{"compound": "H-decorated O vacancy near the interface of amorphous La2O3 on amorphous SiO2", "system": "1.8 Å into the a-La2O3 from interface 1", "method": "TASK", "remark": "one site in one model; the passivant doesn't stay bonded at the defect; includes a wider rearrangement of the stack; an unsure charge correction; the same calculation in HSE06 missed its lab check", "Fermi level above the amorphous La2O3 VBM at which charge states +3 and +1 have equal formation energy [eV]": 2.39}